First-principles data

compound	symmetry	system	functional	remark	result
hafnium titanium nitride (HfTi5N6)	P4/mmm	carbon dopant on a nitrogen site (C_N) (site 3 of 4), sublattice concentration 1/24	r2SCAN meta-GGA	-	lattice parameter a 3.041 Å; c 12.90 Å; mean distance between the dopant and its 6 nearest neighbours 2.119 Å; change in average atomic volume 0.221 %
intermetallic VMnIr2	P4/mmm	ruthenium dopant on an iridium site (Ru_Ir), sublattice concentration 1/16	r2SCAN meta-GGA	doubtful	lattice parameter a 3.871 Å; c 3.621 Å; mean distance between the dopant and its 12 nearest neighbours 2.675 Å; change in average atomic volume -0.115 %
indium zirconium selenide (In2ZrSe3)	P2_1/m	-	r²SCAN+rVV10	-	lattice parameter a 8.128 Å; lattice parameter b 3.859 Å; c 10.45 Å
titanium silicide (Ti5Si4)	P4_12_12	antimony dopant on a silicon site (Sb_Si) (site 2 of 2), sublattice concentration 1/16	r2SCAN meta-GGA	-	lattice parameter a 6.727 Å; c 12.22 Å; mean distance between the dopant and its 9 nearest neighbours 2.754 Å; change in average atomic volume 1.746 %
NiAs-type SnCu	-	silver dopant on a copper site (Ag_Cu), sublattice concentration 1/16	r2SCAN meta-GGA	-	lattice parameter a 4.151 Å; c 5.071 Å; mean distance between the dopant and its 8 nearest neighbours 2.754 Å; change in average atomic volume 1.563 %
TiRhCo4	F-43m	-	DFT (PBEsol)	-	lattice parameter a 6.566 Å
GeSi2N4	P2_1/m	-	DFT (PBEsol)	-	lattice parameter a 7.742 Å; lattice parameter b 2.965 Å; c 7.772 Å; ρ 3.959 g/cm3; average nearest-neighbour interatomic distance 1.749 Å; angle between the a and c axes of the conventional cell 119.6 °
intermetallic Hf4PdGa	P4/mcc	-	r2SCAN meta-GGA	-	lattice parameter a 6.645 Å; c 5.320 Å
intermetallic BaAu2InBi	I-4m2	-	r2SCAN meta-GGA	-	lattice parameter a 4.751 Å; c 12.26 Å
rock-salt PbSe	Fm-3m	vanadium dopant on a lead site, sublattice concentration 1/16	HSE06 hybrid DFT	-	lattice parameter a 6.141 Å; mean distance between the dopant and its 6 nearest neighbours 2.835 Å; change in average atomic volume -1.695 %
La5Ru2Sn	Fmmm	Zr substituting for La (4-fold site), 1 in 20	DFT (PBEsol)	-	lattice parameter a 11.13 Å; lattice parameter b 11.15 Å; c 13.98 Å; mean distance between the dopant and its 4 nearest neighbours 2.855 Å; change in average atomic volume -0.837 %
magnesium sulfide (MgS2)	R-3m	-	r2SCAN meta-GGA	-	lattice parameter a 3.934 Å; c 13.69 Å; ρ 2.401 g/cm3; average nearest-neighbour interatomic distance 2.250 Å; shortest interatomic distance 2.081 Å